## TiWO4 (No. 30)
HSE06 hybrid DFT results
calculated band gap: 0.0 eV

## ordered WS0.25Te1.75 (No. 6)
evGW0@r2SCAN results
calculated widest band gap in the vicinity of the Fermi level: 1.026 eV
calculated gap between the highest occupied and lowest unoccupied levels: 1.026 eV

## ordered Sn0.25Ge0.75Se0.25Te0.75 (No. 8), neutral Ge-on-Sn antisite defect (GeSn), 48-atom supercell, elemental reference states
GGA-PBEsol results
formation enthalpy: 0.3 eV

## Ag4Al5 (No. 2), (100) facet, film thickness 12.1 Å
r2SCAN meta-GGA results
average nearest-neighbor distance: 2.718 Å
film thickness measured between the outermost atomic centers: 11.21 Å
minimum distance between any two atoms: 2.677 Å

## WReS4, sheet
r2SCAN meta-GGA results
electron affinity: 5.8 eV

## BaPd2Ga (No. 59), (100) facet, film thickness 8.7 Å
optPBE-vdW results
density of states within about 0.2 eV of the Fermi energy: 0.432 states/eV per atom

## TaNiTe2 (Pmna), sheet, 1 layer
r2SCAN+D3(BJ) results
electron work function: 4.4 eV

## CuCoS2 (No. 166), (11-20) facet, film thickness 14.9 Å
r2SCAN+rVV10 results
ionisation energy: 5.6 eV

## Ba4BiP (No. 123), neutral Ba vacancy (VBa), cell size N_atoms = 24
r2SCAN+rVV10 results
density of states within about 0.4 eV of the Fermi energy: 0.570 states/eV per atom

## Co2NiGa3 (No. 123), (110) facet, film thickness 3.9 Å
HSE06 hybrid DFT results
electron work function: 4.5 eV

## Zr6B2CS3 (No. 12), (100) facet, film thickness 15.0 Å
r2SCAN meta-GGA results
electron work function: 3.6 eV

## Mg2Au2Ag (No. 127), (101) facet, film thickness 11.9 Å
PBEsol+D3(BJ) results
density of states within about 0.2 eV of the Fermi energy: 0.326 states/eV per atom

## RhCo2Al3 (P4/mmm), (110) surface, 8.2 Å film
r2SCAN meta-GGA results
remark: doubtful
electron work function: 4.9 eV

## Rh3CuAl4 (No. 47), neutral Cu vacancy (VCu), 32-atom supercell, elemental reference states
r2SCAN meta-GGA results
formation enthalpy: 0.4 eV

## Nb3Ru (No. 225), neutral H interstitial defect (H_i), 32-atom supercell, elemental reference states
r2SCAN+rVV10 results
formation enthalpy: 0.1 eV

## Y2ZrO5 (No. 15), neutral Zr vacancy (VZr), cell size N_atoms = 32
DD-r2SCANH results
remark: doubtful: a hybrid seldom loses a moment, so this one has probably kept a false state from its start
calculated widest band gap in the vicinity of the Fermi level: 3.621 eV
calculated gap between the highest occupied and lowest unoccupied levels: 3.621 eV
net spin magnetisation per cell: 0.000 μB
maximum local spin moment: 0.000 μB

## SrPt2In3 (No. 63), (110) facet, film thickness 6.7 Å
HSE06 hybrid DFT results
remark: doubtful
density of states within about 0.2 eV of the Fermi energy: 0.410 states/eV per atom

## Sc4Ru2NiGa (No. 166)
HSE06 hybrid DFT results
density of states within about 0.4 eV of the Fermi energy: 0.379 states/eV per atom

## ordered CdSiAs1.5P0.5 (No. 5)
r2SCAN+D4 results
remark: doubtful: it includes the strain energy of another functional's geometry
alloy formation enthalpy from the I-42d parent compounds CdSiP2 and CdSiAs2: 2.964 meV atom⁻¹

## In2Si2O7 (No. 227)
HSE06 hybrid DFT results
calculated widest band gap in the vicinity of the Fermi level: 3.735 eV
calculated gap between the highest occupied and lowest unoccupied levels: 3.735 eV

## Sc3Ru2Ir (No. 123), neutral Ir-on-Sc antisite defect (IrSc) (next to 8 Ru), cell size N_atoms = 24
r2SCAN meta-GGA results
density of states within about 0.4 eV of the Fermi energy: 0.524 states/eV per atom

## GeSb3 (R-3m)
PET-OMat-S (machine-learned potential) results
elastic modulus C44: 1.96 GPa
highest phonon frequency at q = 0 for the cell used in the calculation: 150.8 cm^-1
mixing energy relative to Sb and Ge in the R-3m structure: 14.05 meV atom⁻¹
ν_VRH: 0.397

## La6Sn2NO (No. 225)
vdW-DF3-opt2 results
density of states within about 0.4 eV of the Fermi energy: 0.763 states/eV per atom

## La4RuZn2 (C2/m), Co substituting for Ru, 1 in 4
r2SCAN meta-GGA results
density of states within about 0.4 eV of the Fermi energy: 0.866 states/eV per atom

## Nb13Au3 (No. 38)
MS1 results
density of states within about 0.4 eV of the Fermi energy: 0.835 states/eV per atom

## CsAgSe4 (No. 19), (100) facet, film thickness 8.6 Å
MVS results
electron affinity: 3.9 eV

## PdNiCuGa (I-4m2)
r2SCAN meta-GGA results
cell parameter a: 3.851 Å
lattice constant c: 6.783 Å

## Zr4V3N7 (R3m), Sc substituting for Zr (site 2 of 4), 25% Sc
GGA-PBEsol results
density of states within about 0.4 eV of the Fermi energy: 0.551 states/eV per atom

## MgLa2Sn9 (No. 123)
DFT-LDA results
density of states within about 0.4 eV of the Fermi energy: 0.523 states/eV per atom

## ordered RbNa0.5Li0.5CuAs (No. 6)
GGA-PBEsol results
K0: 21 GPa

## Sc4HfCu5 (No. 123), (101) facet, film thickness 9.4 Å
r2SCAN meta-GGA results
E_surf: 1.8 J m-2

## Li2AgAsS4 (I-42m)
MVS results
CBM effective mass: 0.63 mₑ